First-principles data

Ag2Te2Se (space group C2/m), shear strain of +3.6% between the [100] and [010] directions by HISS => electronic density of states near the Fermi level (within about 0.2 eV) 0.336 states/eV per atom, strain-induced change in total energy 0.805 meV atom⁻¹, shear stress component 0.266 GPa
Y2In3Al3 (space group Pmmm) by GGA-PBEsol => electronic density of states near the Fermi level (within about 0.2 eV) 0.426 states/eV per atom, arithmetic mean of the Voigt and Reuss shear moduli 46.71 GPa, VRH-averaged elastic modulus E 114.7 GPa, VRH Poisson's ratio 0.227, polycrystalline P-wave velocity 4.741 km/s, S-wave velocity of the polycrystalline material 2.816 km/s
CaLiScIn (space group F-43m) by optB88-vdW => electronic density of states near the Fermi level (within about 0.2 eV) 0.698 states/eV per atom, ⟨vF⟩ 3.157 10⁵ m/s
titanium (space group P6/mmm), -2.4% uniaxial strain parallel to [1-100] by SG4 (remark: doubtful: the average over energy may be far from the value at the Fermi level itself, and can even change the other way) => electronic density of states near the Fermi level (within about 0.2 eV) 0.964 states/eV per atom
MgCuGa (space group P-62m) by r²SCAN => electronic density of states near the Fermi level (within about 0.2 eV) 0.300 states/eV per atom
Si5C2Ge3 (space group R3m), at 4 GPa by GGA-PBEsol => electronic density of states near the Fermi level (within about 0.2 eV) 0.192 states/eV per atom
Fe5NiGa2 (space group I4/mmm), under biaxial strain of -3% in the (100) plane, other dimensions fixed by optB86b-vdW => electronic density of states near the Fermi level (within about 0.2 eV) 0.808 states/eV per atom, spin polarization near EF -26.52 %, highest spin moment of any atom 2.268 μB
LiCaRuGa3 (space group R3m), -0.75% biaxial strain in the (0001) plane by r²SCAN+SOC => electronic density of states near the Fermi level (within about 0.2 eV) 0.569 states/eV per atom, strain-induced change in total energy 0.921 meV atom⁻¹, avg. in-plane stress (+ = tension) -1.139 GPa
Rh2CuAl4 (space group P4/mmm) by HSE12 (remark: doubtful) => electronic density of states near the Fermi level (within about 0.2 eV) 0.324 states/eV per atom
RhAl3 (space group Cmcm) by MS-B86bl => electronic density of states near the Fermi level (within about 0.2 eV) 0.246 states/eV per atom
V3Ag2 (space group I4/mmm) by r²SCAN+SOC => electronic density of states near the Fermi level (within about 0.2 eV) 0.738 states/eV per atom
BaCd5 (space group P6/mmm) by HSE06 (remark: doubtful) => electronic density of states near the Fermi level (within about 0.2 eV) 0.403 states/eV per atom